Simulation summary

According to r²SCAN, rhombohedral Au2Pb5 (#166) (at 1 GPa) has a density of states N(E) averaged over approximately E_F ± 0.2 eV of 0.507 states/eV per atom. At the LAK level, hexagonal Zr2NiSbP (#194) (at the lattice parameters of Zr2NiAsP) (remark: doubtful) shows a density of states N(E) averaged over approximately E_F ± 0.2 eV of 0.334 states/eV per atom. According to PBEsol, tetragonal LaNiRuAl2 (#129) has a density of states N(E) averaged over approximately E_F ± 0.2 eV of 0.781 states/eV per atom. At the vdW-DF-cx level, Pt4CuAl3 (P2/m) shows a density of states N(E) averaged over approximately E_F ± 0.2 eV of 0.319 states/eV per atom. According to SOGGA, rock salt YSe (uniaxially strained by +1.6% along [001]) has a density of states N(E) averaged over approximately E_F ± 0.2 eV of 0.489 states/eV per atom, a ⟨v_F⟩ of 8.435 10⁵ m/s, an E_strained − E_unstrained of 3.573 meV per atom and an applied uniaxial stress (σ > 0 for tension) of 3.162 GPa. At the PBEsol level, orthorhombic SnGe2Si2 (#44) shows a density of states N(E) averaged over approximately E_F ± 0.2 eV of 0.034 states/eV per atom. According to HSE06, trigonal Sn2Si5C (#156) has a density of states N(E) averaged over approximately E_F ± 0.2 eV of 0.153 states/eV per atom. According to LDA, tetragonal V5Ru3 (#123) has a density of states N(E) averaged over approximately E_F ± 0.2 eV of 1.113 states/eV per atom. According to mBEEF, a two-dimensional structure of MoTe2 (under an in-plane biaxial strain of +1.6%) has a density of states N(E) averaged over approximately E_F ± 0.2 eV of 0.139 states/eV per atom. According to PBEsol, cubic WNi7 (#225) (uniaxially strained by +0.8% along [111]) has a density of states N(E) averaged over approximately E_F ± 0.2 eV of 1.143 states/eV per atom and an E_strained − E_unstrained of 0.851 meV per atom. At the r²SCAN level, orthorhombic VRh (#51) (at the lattice parameters of NbRh) shows a density of states N(E) averaged over approximately E_F ± 0.2 eV of 0.808 states/eV per atom, a ⟨v_F⟩ of 4.296 10⁵ m/s, a spin polarisation of the electronic states near the Fermi level of 10.63 % and a maximum local spin moment of 1.808 Bohr magnetons. According to TM, trigonal TiTa2S2Se4 (#156) has a density of states N(E) averaged over approximately E_F ± 0.2 eV of 0.720 states/eV per atom.